Simulation summary

| crystal | system | method | Wiberg bond order from Zr to the ligand's alcohol O | Wiberg bond order from Zr to the ligand's carboxyl O | lowest Wiberg bond order from Zr to water | highest Wiberg bond order from Zr to water |
|---|---|---|---|---|---|---|
| [Zr(C4H4O6)(H2O)6]2+ in water | square antiprismatic, singlet, ligand bound by 1 alcohol O and 1 carboxyl O, protonated at alcohol O and carboxyl O; ligand, in any protonation state: L-tartrate | ωB97M-V/SMD//B3LYP-D4 with no outer waters | 0.85 | 0.54 | 0.32 | 0.38 |